rutile TiO2 (space group P4_2/mnm), Cr substituting for Ti (Cr_Ti), charge 0, spin 1, about C2 symmetry, nucleus: Ti with 6 O at 1.85 to 2.09 Å, 3.55 Å from the atom with the most spin, mean of 2 alike by PBEsol on HSE06 geometries (remark: hardly checked against measurements for such a metal) => A_iso(⁴⁷Ti) -0.83 MHz, dipolar hyperfine constant T for ⁴⁷Ti (A∥ = a_iso + 2T) -0.31 MHz